ordered Ca₀.₂₅Sr₀.₇₅S [P4/mmm]; r2SCAN; lowest optical phonon at the zone centre (negative if imaginary) 65.25 cm⁻¹
AgCsMgTe₂ [I4̄m2]; PBEsol; lowest optical phonon at the zone centre (negative if imaginary) 44.83 cm⁻¹; mean electronic relative permittivity 6.354; long-wavelength refractive index (mean over directions) 2.521; birefringence (extraordinary less ordinary index) -0.154
NbPt₃ [Pm3̄m], cell parameters taken from NbRh₃; PET-OMat-S (machine-learned potential); lowest optical phonon at the zone centre (negative if imaginary) 119.0 cm⁻¹
AgAl₉NbW [Fmm2]; PET-OMAD-S (machine-learned potential); lowest optical phonon at the zone centre (negative if imaginary) -56.84 cm⁻¹